When Cr_Zn in ordered Mg0.25Zn0.75Se (No. 215) (ordered alloy) is calculated with DFT-HSE06, the nearest-neighbour Cr–Se distance, charge state +1 is 2.43 Å, the distance of the Cr atom from the lattice site, charge +1 is 0.08 Å, the nearest-neighbour Cr–Se distance, charge state 0 is 2.52 Å, the distance of the Cr atom from the lattice site, charge 0 is 0.00 Å, the nearest-neighbour Cr–Se distance, charge state -1 is 2.57 Å and the distance of the Cr atom from the lattice site, charge -1 is 0.02 Å.
We ran DD-RSH-CAM on Cr_i in ordered Mg0.125Zn0.875Se (No. 216) (ordered alloy) and found that its nearest-neighbour Cr–Se distance, charge state +2 is 2.69 Å and its nearest-neighbour Cr–Se distance, charge state +1 is 2.56 Å.